DFT results

When the reaction SiCl2CH2CHCH2* → SiClCH2CHCH2* + Cl* on Ni/Si-terminated NiSi(010) (axes b < a < c) is calculated with rev-vdW-DF2, the breaking Si-Cl bond distance at the TS is 3.21 angstrom, the magnitude of the TS imaginary frequency with the slab atoms held fixed is 33 1/cm, the transition-state net Bader charge of the adsorbate is -1.63 e and the zero-point energy correction to the forward activation energy is -0.02 eV.
When Al on Zn's site next to a vacancy of Ga in InGaZnO4 [P2/m] (with its cations ordered, net spin 1 μB at charge -1 and 0 μB at charge -2) is calculated with DD-r²SCAN (remark: one charge is never the lowest (negative U); the same atoms are lower as another defect; from an extrapolated curve; such barriers missed their lab check, and real ones can be far lower), the classical h⁺ capture barrier (CCD curve crossing, q$_{initial}$ = -2) is 0.27 eV.
We ran RPBE on rescaled r²SCAN geometries on a free-standing 1.24 nm thick (111) film of NiSi2 [Fm-3m] (12 atomic layers, both faces Si-terminated and cut 0.78 Å above the next Ni layer, with 8 N atoms/nm² adsorbed in an ordered layer on the top face, 300 K, current along [1-21]) (remark: not checked against measurements) and found that its ballistic conductance per unit width at E − E$_{F}$ = -0.2 eV is 7.23 G₀/nm, its ballistic conductance per unit width at E − E$_{F}$ = -0.1 eV is 7.11 G₀/nm, its ballistic conductance per unit width at E − E$_{F}$ = +0.1 eV is 7.99 G₀/nm and its ballistic conductance per unit width at E − E$_{F}$ = +0.2 eV is 8.30 G₀/nm.
When Al-terminated Ni$_{2}$Al$_{3}$(10-11) with an adlayer of NH$_{2}$ (A = 1.21 nm²) is calculated with optB88-vdW//rev-vdW-DF2 (remark: not checked against measurements), the E$_{form}$ per adsorbate (mean, 0.8 nm⁻², reference states NH$_{3}$(g), H$_{2}$(g)) is -1.70 eV, the E$_{form}$ per adsorbate (mean, 4.1 nm⁻², reference states NH$_{3}$(g), H$_{2}$(g)) is -1.43 eV, the E$_{form}$ per adsorbate (mean, 5.8 nm⁻², reference states NH$_{3}$(g), H$_{2}$(g)) is -1.27 eV, the E$_{form}$ per adsorbate (mean, 8.3 nm⁻², reference states NH$_{3}$(g), H$_{2}$(g)) is -1.16 eV and the E$_{form}$ per adsorbate (mean, 9.9 nm⁻², reference states NH$_{3}$(g), H$_{2}$(g)) is -1.08 eV.
When an O atom (bonded to 2 Si at 1.64 Å with an angle of 151°; 1.6 Å from the defect's centre; at the Si0.5Ge0.5/SiO2 interface at the channel's lower face) at a Si dangling bond (backed by one Ge, one O and one Si) (charge 0; spin moment 1 μB; 0.4 Å into the Si0.5Ge0.5 from the Si0.5Ge0.5/SiO2 interface at the channel's lower face) in a stack of HfO$_{2}$/SiO$_{2}$ on Si$_{0.5}$Ge$_{0.5}$(001) pseudomorphically strained to Si is calculated with r²SCAN ΔSCF on HSE06 geometries (remark: atoms' shifts narrowly missed their lab check; one small model of the interface; the alloy is an ordered stand-in; the mean of any spin-split line), the O 1s BE shift vs. the same atom without the defect is -0.13 eV.
When an O atom (neighbours Ga at 1.87 Å (which has 4 O), Ga at 1.98 Å (4 O), Zn at 2.05 Å (3 O), In at 2.18 Å (5 O); 2.54 Å from the defect) at an O vacancy (charge 0; the missing O was bonded to 2 In, 1 Ga and 1 Zn; nearest metals Zn at 1.7 Å, Ga at 1.7 Å, In at 2.4 Å, In at 2.4 Å and Ga at 3.3 Å) in amorphous In-Ga-Zn-O (In:Ga:Zn = 4:1:1) (broadening width 1 eV, energies corrected to reproduce the experimental peak in ZnO) is calculated with r²SCAN with half a core hole (remark: such values missed their lab check; a learned potential made the glass), the E$_{onset}$ (O K-edge, σ = 0.25 Mb) is 532.10 eV, the spectral centroid E$_{c}$ of the oxygen K-edge absorption in the range 528 to 548 eV is 539.01 eV, the photon energy of the 1st of 2 absorption maxima at the oxygen K edge is 536.0 eV and the absorption peak position E$_{peak}$ at the O K edge (peak 2 of 2) is 539.3 eV.
We ran RPBE ΔSCF on r²SCAN+rVV10 geometries on a C atom (bonded to 3 H and Si; one of 5 alike) of intact adsorbed SiMe3(NHSiMe3) on bare Ta(110) (coverage 0.81 per nm²) (remark: not checked against measurements; the hole is probably overscreened in this small cell; a charge-transfer final state, so the main line may lie higher) and found that its core-level C 1s binding-energy shift (relative to C bonded to 3 H and Si in gaseous SiMe3(NHSiMe3), after adding the adsorbate-free surface's work function) is 0.27 eV.
We ran DFT-r2SCAN on an Au$_{Mg}$ center in B1 magnesium monoxide (N↑ − N↓ equivalent to 2 μB at q = +1 and 1 μB at q = 0) (remark: the spin is unsure; this method missed its lab check) and found that its (+/0) donor level above the valence band is 1.82 eV and its (+/0) donor level below the conduction band is 3.87 eV.